DFT results

At the PBE0 level, GdAu3O6 (P-3) shows a volume of 13.6 Å³/atom.
According to r2SCAN+U, KBaFeWO₅F (Imm2) has an energy of formation of -2.54 eV/atom.
At the strained cells' levels (r2SCAN, without spin-orbit coupling) level, PdAu₂SiSe₄ (Ibam) (temperature: 900, bands: hse06, carriers: holes, doping: 19) shows a holes' deformation potential of 3.3 eV.
At the r2SCAN+U level, HoCuO3 (Pbcm) shows a volume of 11.9 Å³/atom.